* a perfect crystal of fcc Cu, pulled normal to (335) at 0 K with the lateral lattice held and no shear, in its smallest cell, which allows no slip, tension positive: r2SCAN meta-GGA normal stress under 30% tensile strain 22.4 GPa
* the Σ9 (221)[1-10] symmetric tilt grain boundary in fcc Au, pulled along its normal at 0 K with the lateral lattice held, 76-site bicrystal 5.8 Å across at its narrowest with boundaries 13 Å apart, 450 eV cutoff, strain counted from the clean bicrystal's length, tension positive: RPBE (remark: not fully relaxed) normal stress under 9.75% tensile strain 3.9 GPa, normal stress under 10.5% tensile strain 4.0 GPa, normal stress under 15% tensile strain 3.8 GPa, normal stress under 18% tensile strain 3.4 GPa